Simulation summary

HSE06 hybrid DFT run on SiO2 on Si(001) (model 4), Si atom (bonded to 3 Si at 2.33 Å; 0.0 Å from the defect's centre; 1.3 Å into the Si from the interface) at a Si dangling bond (backed by three Si, a centre of the Pb family) (charge 0; spin moment 1 μB; 1.3 Å into the Si from the interface) in a stack (remark: one small model of the interface) finished: intrinsic-atomic-orbital (IAO) charge of Si (ground state) = -0.12 e